ωB97M-V//ωB97X-D3(BJ) predicts that the gas-phase protolysis MnCp2 + CH3SH → Mn(CH3S)Cp + CpH (remark: this method missed its lab check on activation energies; the saddle lies below the separated products; a ground state's spin is unsure) has an activation enthalpy at 298 K (from separated reactants, sextet path) of 26.4 kJ/mol.
PW6B95-D3(BJ)//ωB97X-D3(BJ) (ωB97X-V for some structures) predicts that the gas-phase protolysis Ru(acac)2(CO)2 + HCl → Ru(acac)Cl(CO)2 + Hacac (Hacac: acetylacetone (enol), acac: acetylacetonate) (remark: the same calculation in ωB97M-V missed its lab check on activation energies) has an activation enthalpy at 298 K (from separated reactants, singlet path) of 67.0 kJ/mol.
CCSD(T)//ωB97X-D3(BJ) gives the metathesis reaction AlH(CH3)2 + SiF4 → AlH(CH3)F + SiF3CH3 in the gas phase (remark: not checked against measurements) an activation enthalpy at 298 K (from separated reactants, singlet path) of 38.4 kJ/mol.
CCSD(T)//ωB97X-D3(BJ) predicts that the gas-phase protolysis Ga(C2H5)(NH2)2 + NH3 → Ga(NH2)3 + C2H6 (remark: the same calculation in ωB97M-V missed its lab check on activation energies; its basis overbinds saddles with such heavy atoms, so the barrier is probably too low) has an activation enthalpy at 298 K (from separated reactants, singlet path) of 107.7 kJ/mol.